Computed values

According to r²SCAN shifted to the HSE06 gap, Li₄Sr₃P₄ (space group Immm) has a theoretical onset above band gap of 1.13 eV, an onset of direct absorption at 10 per μm of 3.08 eV, a direct absorption at 589 nm of 4.6 per μm and an efficiency of an ideal solar cell 0.5 μm thick by direct absorption of 11.7 %.
At the r²SCAN shifted to the HSE06 gap level, GaAl4P5 (space group Imm2) shows a theoretical onset above band gap of 1.21 eV, an onset of direct absorption at 10 per μm of 3.94 eV, a direct absorption at 589 nm of 0.00 per μm and an efficiency of an ideal solar cell 0.5 μm thick by direct absorption of 1.8 %.
At the r²SCAN shifted to the HSE06 gap level, Ac2CuO4 (space group I4/mmm) shows a theoretical onset above band gap of 0.41 eV, an onset of direct absorption at 10 per μm of 2.75 eV, a direct absorption at 589 nm of 0.00 per μm and an efficiency of an ideal solar cell 0.5 μm thick by direct absorption of 14.8 %.
At the r²SCAN shifted to the HSE06 gap level, BaUPO₂ (space group Cmcm) shows a theoretical onset above band gap of 0.78 eV, an onset of direct absorption at 10 per μm of 2.25 eV, a direct absorption at 589 nm of 1.3 per μm and an efficiency of an ideal solar cell 0.5 μm thick by direct absorption of 16.5 %.
According to r²SCAN shifted to the HSE06 gap, GeRuTe (space group P2₁/c) has a theoretical onset above band gap of 0.41 eV, an onset of direct absorption at 10 per μm of 1.47 eV, a direct absorption at 589 nm of 26 per μm and an efficiency of an ideal solar cell 0.5 μm thick by direct absorption of 18.4 %.
At the r²SCAN shifted to the HSE06 gap level, Na4CeNp3S8 (space group R-3m) shows a theoretical onset above band gap of 0.18 eV, an onset of direct absorption at 10 per μm of 2.02 eV, a direct absorption at 589 nm of 12 per μm and an efficiency of an ideal solar cell 0.5 μm thick by direct absorption of 27.3 %.
According to r²SCAN+rVV10 shifted to the HSE06 gap, CuP₁₅ (space group P1̄) has a theoretical onset above band gap of 0.11 eV, an onset of direct absorption at 10 per μm of 2.12 eV, a direct absorption at 589 nm of 9.3 per μm and an efficiency of an ideal solar cell 0.5 μm thick by direct absorption of 23.2 %.
According to r²SCAN+rVV10 shifted to the HSE06 gap, FrPbI₂Br (space group P4/mmm) has a theoretical onset above band gap of 0.05 eV, an onset of direct absorption at 10 per μm of 2.62 eV, a direct absorption at 589 nm of 3.0 per μm and an efficiency of an ideal solar cell 0.5 μm thick by direct absorption of 24.2 %.